Computed values

Formula	Symmetry	Case	Theory	Result
MgAg2SiTe4(100) surface	I-42m, #121	12.6 Å film	r²SCAN	computed smallest direct gap 0.853 eV
TiSb4	Cmmm	-	rMS-RPBEl	volume 27 Å³/atom